uncoated Cu2O(111) substrate, ordered monolayer of the sulfonic acid C12H26O3S (R-SO3H → RSO3* + H*, R = dodecyl, H* on a surface anion), packing density 3.23 molecules/nm², 1 per supercell by r2SCAN+rVV10 on rev-vdW-DF2 geometries (remark: not checked against measurements; a non-stoichiometric surface may be more stable; includes a rearrangement of the surface) => SAM formation energy per molecule vs the unfunctionalized surface and gas-phase precursor (negative if exothermic) -3.12 eV